First-principles data

PBEsol gives Cl randomly substituted for Si in nickel monosilicide (space group Pnma) (3.1 per 100 lattice sites, or 6% of the Si sites) a theoretical density of 6.03 g/cc and a ΔV/V_0 vs. the defect-free crystal with equal site count (uncertainty ≥ 0.5 percentage points) of 1.5 %.